First-principles data

When InSbSSe2 [No. 156] is calculated with revTPSS, the electron effective mass is 0.17 m_e.

We ran HSE06 hybrid DFT on the (010) surface of YHOSe [P21/m] (5.9 Å film) and found that its calculated smallest direct gap is 3.477 eV.

We ran AK13 on GaAl4BP6 [No. 8] and found that its calculated band gap is 1.8 eV.

When a W_Ta center (site 2 of 2) in TaSi2C3 [No. 8] (sublattice concentration 1/6) is calculated with r2SCAN+SOC, the substitution energy is 1.2 eV.